Simulation summary

Formula & Space group & Theory & Result \\
\hline
Sc₂Fe₃Ge & P6₃/mmc, No. 194 & r²SCAN & ω_p 0.92 eV; v_F,rms 1.81 ×10⁵ m/s; resistivity–mean free path product (ρλ) 109 ×10⁻¹⁶ Ω m²; ω_p,min 0.87 eV; maximum plasma frequency 1.03 eV; resistivity scaling figure of merit ρλ for the best axis 86.0 ×10⁻¹⁶ Ω m² \\
SmFe4P12 & Im-3 & r²SCAN & reflectance dip wavelength 480 nm; minimum reflectance of the dip 44 % \\
Tl₄VCl₆ & P4/mnc, No. 128 & r2SCAN+U+rVV10 & EFG tensor eigenvalue V_zz for Tl 5.48 ×10²¹ V/m²; η_Q(Tl) 0.96; EFG tensor eigenvalue V_zz for V -1.49 ×10²¹ V/m²; η_Q(V) 0.00; absolute value of the nuclear quadrupole coupling constant of vanadium 1.88 MHz; highest pure quadrupole resonance frequency of vanadium 0.402 MHz \\
RbKPtP₂ & Cmcm, No. 63 & r2SCAN+rVV10 & electron effective mass m_e* along the a direction 0.49 m₀; conduction-band effective mass along c 2.0 m₀; b-axis electron effective mass 4.5 m₀ \\
Ca₃Pd₇Bi₄ & C2/m, No. 12 & r²SCAN & ω_p 2.91 eV; v_F,rms 4.22 ×10⁵ m/s; resistivity–mean free path product (ρλ) 26.6 ×10⁻¹⁶ Ω m²; ω_p,min 2.48 eV; maximum plasma frequency 3.46 eV; resistivity scaling figure of merit ρλ for the best axis 19.2 ×10⁻¹⁶ Ω m² \\
La2MgPdO6 & P21/c & HSE06 & theoretical band-gap energy 3.42 eV \\
Ra₂HfSnO₆ & Fm-3m, No. 225 & r2SCAN shifted to the HSE06 gap & static refractive index n(0) 2.01; optical permittivity ε_opt 4.05; 589 nm refractive index 2.05; V-number 45; direct absorption edge (α = 1 μm⁻¹) 5.55 eV; theoretical absorption onset relative to the band gap 0.19 eV \\
Ba₃CuRu₂O₉ & P2₁/m, No. 11 & r²SCAN & mean Bader charge on barium atoms 1.62 e; mean Bader charge on copper atoms 1.26 e; mean Bader charge on ruthenium atoms 2.00 e; mean Bader charge on oxygen atoms -1.13 e \\
CrMnGaC & P-6m2, No. 187 & r²SCAN & formation energy per atom -0.13 eV atom⁻¹ \\
Ba2ZnGe2O7 & P-421m & r²SCAN & Pugh ratio (K/G) 2.32; longitudinal wave speed c_L 5.09 km/s; sound velocity v_T (shear mode) 2.66 km/s; mean sound velocity v_m 2.98 km/s; θ_D 350 K; minimum lattice contribution to the thermal conductivity 0.90 W/m·K \\
CaMgPd₄Sn₂ & R-3m, No. 166 & r²SCAN & mean Bader charge on calcium atoms 1.38 e; mean Bader charge on magnesium atoms 1.62 e; mean Bader charge on palladium atoms -0.88 e; mean Bader charge on tin atoms 0.26 e \\
La₃Rh₄Ga₂ & C2/m, No. 12 & r²SCAN & mean atomic volume 21.1 A^3/atom \\